With HSE03, we obtain for Ba4SbTe2I (Cmme, #67) (remark: doubtful: it includes the strain energy of another functional's geometry) an energy relative to the I4/mmm ordering of 15.42 meV atom⁻¹.
Calculations on Y4Sb3Bi (P2/c, #13) with rMS-RPBEl (remark: doubtful: it includes the strain energy of another functional's geometry) yield an energy relative to the I4/mmm ordering of -1.080 meV atom⁻¹.